Within r²SCAN, the (1 0 0) facet of ordered NiGe0.5Si0.5 in P21, #4 (9.2 Å slab) is found to have a D(E) averaged from about 0.2 eV below to about 0.2 eV above EF of 0.344 states/eV per atom.
The (11-20) facet of Si5CGe4 in R3m, #160 (7.5 Å slab) was studied in r²SCAN, where its D(E) averaged from about 0.2 eV below to about 0.2 eV above EF equals 0.218 states/eV per atom.
Zr2VN3 in P-3m1, #164 was studied in GGA-PBEsol (remark: doubtful), where its D(E) averaged from about 0.2 eV below to about 0.2 eV above EF equals 0.509 states/eV per atom.
Within r²SCAN, the (1 0 0) facet of PtNiAl2 in I4/mmm, #139 (8.3 Å slab) is found to have a D(E) averaged from about 0.2 eV below to about 0.2 eV above EF of 0.333 states/eV per atom.
Within r²SCAN, the (11-20) facet of BaAu2 in P6/mmm, #191 (4.8 Å slab) (remark: doubtful) is found to have a D(E) averaged from about 0.2 eV below to about 0.2 eV above EF of 0.289 states/eV per atom.
Within r²SCAN, the (1 0 0) facet of Ru3Pt in Imm2, #44 (4.1 Å slab) (remark: doubtful) is found to have a D(E) averaged from about 0.2 eV below to about 0.2 eV above EF of 1.356 states/eV per atom.
A thin (100)-oriented layer of NiSi (t ≈ 10 Å, outermost Si atoms replaced with Al) was studied in GGA-PBE, where its D(E) averaged from about 0.2 eV below to about 0.2 eV above EF equals 0.437 states/eV per atom.
Within PBE+D3(BJ), a sheet of TaS2 in R-3m (1 layer) is found to have a D(E) averaged from about 0.2 eV below to about 0.2 eV above EF of 0.494 states/eV per atom.
AuGe2 in Fm-3m, #225 was studied in LDA, where its D(E) averaged from about 0.2 eV below to about 0.2 eV above EF equals 0.503 states/eV per atom and its ⟨vF⟩ equals 8.992 10⁵ m/s.
Within PBE+D3(BJ), an ultrathin sheet of Ta3S5Te in Cm, #8 (2-layer) (remark: doubtful) is found to have a D(E) averaged from about 0.2 eV below to about 0.2 eV above EF of 0.340 states/eV per atom.
Within LDA, TiAlO3 in R3c, #161 is found to have a D(E) averaged from about 0.2 eV below to about 0.2 eV above EF of 0.496 states/eV per atom, a spin polarization ratio near the Fermi energy of 88.29 % and a largest on-site spin moment of 0.665 μB.
The (0001) surface of V3S4 in P63/m (4.8 Å film) was studied in GGA-PBEsol, where its D(E) averaged from about 0.2 eV below to about 0.2 eV above EF equals 0.769 states/eV per atom.
Within vdW-DF2, the (100) surface of rutile VO2 in P42/mnm (9.1 Å film) is found to have a D(E) averaged from about 0.2 eV below to about 0.2 eV above EF of 0.363 states/eV per atom, a spin polarization ratio near the Fermi energy of 98.99 % and a largest on-site spin moment of 1.351 μB.
A sheet of HfZrSe2Te2 in P2/m (2 layers) was studied in PBE+D3(BJ), where its D(E) averaged from about 0.2 eV below to about 0.2 eV above EF equals 0.194 states/eV per atom.
Within LDA, the (100) surface of Co3Pd in Imm2 (5.1 Å film) is found to have a D(E) averaged from about 0.2 eV below to about 0.2 eV above EF of 1.316 states/eV per atom, a spin polarization ratio near the Fermi energy of -75.79 % and a largest on-site spin moment of 1.913 μB.
Within optB88-vdW, the (0 0 1) facet of WMo2 in Fmmm, #69 (13.3 Å slab) is found to have a D(E) averaged from about 0.2 eV below to about 0.2 eV above EF of 0.777 states/eV per atom.
CoRuAl2 in P4/mmm, #123 was studied in RPBE, where its D(E) averaged from about 0.2 eV below to about 0.2 eV above EF equals 0.548 states/eV per atom and its ⟨vF⟩ equals 3.953 10⁵ m/s.
Within GGA-PBEsol, L12 Zr3Al is found to have a D(E) averaged from about 0.2 eV below to about 0.2 eV above EF of 0.727 states/eV per atom and a ⟨vF⟩ of 3.210 10⁵ m/s.
Within GGA-PBE, the (11-20) facet of Ni2Al5 in R-3m, #166 (4.3 Å slab) (remark: doubtful: the k-mesh, or the interpolation on it, may be too coarse) is found to have a D(E) averaged from about 0.2 eV below to about 0.2 eV above EF of 0.584 states/eV per atom.
The (101) surface of SrCo2As2 in I4/mmm (11.1 Å film) was studied in optB88-vdW, where its D(E) averaged from about 0.2 eV below to about 0.2 eV above EF equals 0.791 states/eV per atom.
Within GGA-PBEsol, the (10-10) facet of CoCu in P63/mmc, #194 (4.3 Å slab) (remark: doubtful: the average over energy may be far from the value at the Fermi level itself, and can even change the other way) is found to have a D(E) averaged from about 0.2 eV below to about 0.2 eV above EF of 0.906 states/eV per atom and a spin polarization ratio near the Fermi energy of -61.17 %.
Within GGA-PBEsol, the (0001) facet of Cu2Al3 in P-3m1, #164 (10.0 Å slab) is found to have a D(E) averaged from about 0.2 eV below to about 0.2 eV above EF of 0.474 states/eV per atom.
Within GGA-PBEsol, Si4C3Ge in Cm is found to have a D(E) averaged from about 0.2 eV below to about 0.2 eV above EF of 0.150 states/eV per atom.
The (11-20) surface of MgSiAs2 in P3m1 (6.0 Å film) was studied in PBEsol+D3(BJ), where its D(E) averaged from about 0.2 eV below to about 0.2 eV above EF equals 0.851 states/eV per atom.
Within r²SCAN, the (1 0 0) facet of TiTaGe2Si2 in C2, #5 (8.5 Å slab) is found to have a D(E) averaged from about 0.2 eV below to about 0.2 eV above EF of 0.577 states/eV per atom.
A thin (0001)-oriented layer of Mn3Ir (t ≈ 8 Å, outermost Mn atoms replaced with Al) was studied in GGA-PBEsol, where its D(E) averaged from about 0.2 eV below to about 0.2 eV above EF equals 0.923 states/eV per atom.
Within GGA-PBE, an ultrathin sheet of NbMoSe4 in Cm, #8 (2-layer) is found to have a D(E) averaged from about 0.2 eV below to about 0.2 eV above EF of 0.624 states/eV per atom.
Within LDA, an ultrathin sheet of ordered Zr0.5Ti0.5Se2 in P2/m, #10 (layer number N = 1) (remark: doubtful) is found to have a D(E) averaged from about 0.2 eV below to about 0.2 eV above EF of 0.182 states/eV per atom.
Within GGA-PBEsol, the (1 0 0) facet of pyrite PdSe2 (15.8 Å slab) is found to have a D(E) averaged from about 0.2 eV below to about 0.2 eV above EF of 0.561 states/eV per atom.
Within r²SCAN+rVV10, the (100) surface of epsilon-Ag3Sn in Pmmn (4.8 Å film) is found to have a D(E) averaged from about 0.2 eV below to about 0.2 eV above EF of 0.475 states/eV per atom.
Within r²SCAN, AuCu3Sn4 in C2/m, #12 is found to have a D(E) averaged from about 0.2 eV below to about 0.2 eV above EF of 0.304 states/eV per atom.
The (11-20) facet of NbAl in P-6m2, #187 (10.3 Å slab) was studied in GGA-PBE (remark: doubtful), where its D(E) averaged from about 0.2 eV below to about 0.2 eV above EF equals 0.794 states/eV per atom.